Calculations on the (111) surface of cubic PtAlSi (space group F-43m, #216) with r²SCAN yield a specific surface energy of 1.3 J m-2.
With r²SCAN, we obtain for triclinic NdTbGaAlO6 (space group P-1, #2) (remark: without LO-TO splitting) a highest optical phonon frequency at Γ of 721 cm^-1.
Calculations on the (01-11) surface of trigonal zinc titanium nitride (space group P3m1, #156) with r2SCAN+rVV10 (remark: may be polar) yield a specific surface energy of 1.8 J m-2.
With r²SCAN, we obtain for the (100) surface of tetragonal LaI2Cl (space group I4/m, #87) a specific surface energy of 0.1 J m-2.
With r²SCAN, we obtain for monoclinic Ti4GaAlC3 (space group P2/m, #10) a volumetric mass density of 4.83 g/cm^3, an energy of cohesion of 6.14 eV per atom and a total density of states (TDOS) at EF of 0.202 per eV per atom.
Calculations on the (110) surface of orthorhombic AgCu2PS4 (space group Pmn21, #31) with r²SCAN yield a specific surface energy of 0.2 J m-2.
With r²SCAN, we obtain for the (01-12) surface of rhombohedral Eu2Pd3Ag14 (space group R-3m, #166) an E_vac − EF of 4.0 eV.
Calculations on rhombohedral NaInI3 (space group R-3, #148) with r2SCAN+rVV10 yield an E_form of -0.9 eV per atom.
With r²SCAN, we obtain for the (0001) surface of hexagonal MgRh2Ga (space group P63/mmc, #194) an E_vac − EF of 3.6 eV.
With r2SCAN+rVV10, we obtain for hexagonal Zr6AuAl2 (space group P-62m, #189) a calculated electronic band gap of 0.0 eV.
With the study of doping limits (r2SCAN, against HSE06's band edges), we obtain for orthorhombic B2AsP (space group Pna21, #33) a p-type Fermi-level pinning energy above the valence-band maximum of -1.18 eV and an n-type pinning energy below the CBM of -0.15 eV.
Calculations on KMo2O4 (space group P-1) with r²SCAN yield a volume per atom of 14 Å³/atom.
With r2SCAN+rVV10, we obtain for cubic RbTl2BiSe3 (space group P213, #198) a shear modulus of 9 GPa and a modulus of elasticity in tension of 23 GPa.
Calculations on triclinic CsH2S3 (space group P1, #1) with r2SCAN+rVV10 yield a volume per atom of 25 Å³/atom.
Calculations on orthorhombic Ba5Ta4O14 (space group Cmmm, #65) with r²SCAN (remark: the magnetic order is undecided) yield a maximum local moment m_max of 0.07 Bohr magnetons, a Js of 0.02 T, a magnitude of the spin polarization at the Fermi level of 6 % and an energy gain of the FM state over the most stable alternative spin configuration of 3 meV per magnetic atom.
Calculations on orthorhombic Ti3O3N2 (space group Cmc21, #36) with HSE yield a net magnetization of 0.0 Bohr magnetons per atom.
Calculations on cubic KBaGaTeO6 (space group F-43m, #216) with DD-r2SCANH with spin-orbit coupling yield a smallest vertical gap relative to the band gap Eg, both from DD-r2SCANH of 0.00 eV.
Calculations on triclinic Nb3VO6(SO4)4 (space group P1, #1) with G0W0 from r2SCAN yield a quasi-particle gap from single-shot GW of 3.66 eV.
Calculations on rhombohedral NbSiSe3 (space group R-3, #148) with r2SCAN+rVV10 yield a calculated electronic band gap of 0.2 eV.
With GGA-PBEsol, we obtain for the (11-22) surface of hexagonal Hf5Si3N (space group P63/mcm, #193) a specific surface energy of 2.2 J m-2.
With r²SCAN, we obtain for rhombohedral Li3PtAl (space group R3m, #160) a volume per atom of 15 Å³/atom.
Calculations on neutral V_{Rh} in cubic Sr3Mg8Rh4 (space group Fm-3m, #225) (at the Rh-rich extreme) with r²SCAN yield an E_form of 0.1 eV.
With r2SCAN+rVV10, we obtain for Ba3H2Si2O6 (space group Pmn21) a shear modulus of 12 GPa and a modulus of elasticity in tension of 32 GPa.
With r²SCAN, we obtain for UO3 (space group Pm-3m) a compression modulus of 162 GPa.
With r²SCAN, we obtain for the (112) surface of triclinic SrLa3Cr2Ru2O12 (space group P1, #1) a specific surface energy of 1.4 J m-2.
With G0W0 from r2SCAN (with r2SCAN's spin-orbit coupling added), we obtain for Ca2Y2Se5 (space group P-3m1) a calculated minimum direct band gap (G0W0+SOC) of 3.79 eV and a calculated Eg,dir − Eg (G0W0+SOC) of 0.50 eV.
Calculations on trigonal Zr3Sn2C2 (space group P-3m1, #164) with r²SCAN yield a volume per atom of 18 Å³/atom.
Calculations on the (110) surface of orthorhombic IrAsSe (space group Pmn21, #31) with r2SCAN+rVV10 yield a specific surface energy of 1.4 J m-2.
With r²SCAN, we obtain for the (010) surface of CaTa2O6 (space group Pbcn) (against: InP) (remark: about 0.6 eV less on a face of like energy) a depth of the valence band maximum below the vacuum level in semilocal DFT of 8.03 eV and an electron affinity χ from a semilocal functional of 3.14 eV.
With r2SCAN+rVV10, we obtain for orthorhombic HgGaS2Cl (space group Cmc21, #36) a calculated electronic band gap of 1.6 eV.
With r2SCAN+rVV10, we obtain for tetragonal NaCaMgCo2Ge2 (space group P4/nmm, #129) a volumetric mass density of 4.13 g/cm^3, a formation energy with respect to competing phases of 92 meV per atom, an energy of cohesion of 3.58 eV per atom and a total density of states (TDOS) at EF of 0.37 per eV per atom.
Calculations on the (201) surface of tetragonal Ba2LuGaSnO3 (space group P4/nmm, #129) with r²SCAN yield an E_vac − EF of 2.6 eV.